Formula; Theory; Remark; Result
vacancy V_W in free-standing ML 2H-WSe₂ (4% tensile biaxial strain); rev-vdW-DF2; -; most stable charge with Fermi level in mid gap 0.00 e
Fe atom at an interstitial site inside a suspended 2H-WS₂ monolayer; HSE; a further charge may be stable; "most stable charge with Fermi level in mid gap 1 e; highest stable charge 1 e; lowest stable charge -1 e"
Mo atom at an interstitial site inside a suspended 2H-MoSe₂ monolayer; dielectric-dependent range-separated hybrid r2SCAN; -; "most stable charge with Fermi level in mid gap 0.00 e; highest stable charge 2 e; lowest stable charge -1 e"
substitutional vanadium (V on Mo) in free-standing 1L 2H-MoS₂; dielectric-dependent range-separated hybrid r2SCAN; -; "most stable charge with Fermi level in mid gap -1 e; highest stable charge 1 e; lowest stable charge -1 e"